| formula | case | theory | remark | orientationally averaged static dielectric constant | static dielectric constant ε_0 in the a direction | b-axis static k value | static permittivity ε_c |
|---|---|---|---|---|---|---|---|
| oxygen-deficient Ga-doped rutile TiO2 (2 Ti-site Ga and 1 O vacancy in 12 f.u.) | lowest arrangement found, stress-free, space group Pmm2, the ideal rutile cell's axes a ≤ b, single domain at 0 K and fixed strain | LDA | the same calculation in r2SCAN+rVV10 missed its lab check; functionals disagree over twofold along one direction; the cell is polar, so this may be a frozen ferroelectric's response; undoped rutile TiO2 comes out much too soft | 187 | 97.9 | 97.9 | 366 |